| Formula | Symmetry | System | Method | Local spin population from Voronoi analysis [electrons] |
|---|---|---|---|---|
| monoclinic HfO2 | P21/c | Si on Hf's site next to interstitial Cu, charge 0, spin 1/2, about C1 symmetry, nucleus: Si with 3 O at 1.64 to 1.67 Å, 1 Cu at 2.16 Å and 1 Hf at 2.85 Å, part of the defect, 2.16 Å from the atom with the most spin | DD-PBE0 on HSE06 geometries | 0.289 |